Simulation summary

At the LDA on r2SCAN+rVV10 geometries level, a short-circuited ZrB2(0001)/Hf0.5Zr0.5O2(001)/ZrB2(0001) capacitor with a polar Pca2_1 film and Zr-terminated electrodes (8-cation-plane slab with ordered cations, ZrB2 in the AlB2 structure epitaxially strained to the slab, atomically abrupt contacts, no domain walls, zero of polarization at cubic fluorite) (remark: the same calculation in r2SCAN+rVV10 missed its lab check; includes any change in the interface's bonding) shows a ferroelectric modulation of the electron barrier height (polarisation away from minus towards the electrode) of 0.60 eV. At the TASK on r2SCAN+rVV10 geometries level, a short-circuited NbN(111)/Al0.86B0.14N(0001)/NbN(111) capacitor with a wurtzite film and Nb-terminated electrodes (monodomain ordered-alloy slab of 8 cation planes, minority cations forming zigzag chains, NaCl-structure NbN strained to be commensurate with the slab) (remark: the same calculation in r2SCAN+rVV10 missed its lab check; an electrode reconstructed; an interface reacted; includes any change in the interface's bonding) shows a ferroelectric modulation of the electron barrier height (polarisation away from minus towards the electrode) of -0.47 eV.